Computed values

When a single Al adatom on one-layer WSe2 is calculated with HSE06+D3(BJ)//r2SCAN+rVV10 (remark: the same calculation in r2SCAN+rVV10 missed its lab check on metal adatoms; D3's coefficients switch near this geometry; the program warned about an electronic state), the adsorption energy referenced to the isolated gas-phase atom (negative if bound) is -1.151 eV.